Simulation summary

Formula  Space group  System  Theory  Remark  Result  experimental value
CdHgPBr  Pmm2  uniaxially strained by +1.5% along [010]  PBE+D3(BJ)  -  calculated E_gap 0.92 eV  -
Zr3C2  P63/mmc  on the lattice of Ti3C2  vdW-DF-C09  -  N(E) within ~0.2 eV of E_F 0.142 states/eV per atom  -
Ba2TiTaO6  P4/mmm  -  SevenNet-0 (machine-learned potential)  without LO-TO splitting  highest Γ-point phonon frequency 472 cm^-1  -
zirconium silicate  F-43m  -  GW (G0W0 from PBE)  -  calculated E_gap 6.86 eV  ZrSiO4 (amorphous): band gap = 6.0 eV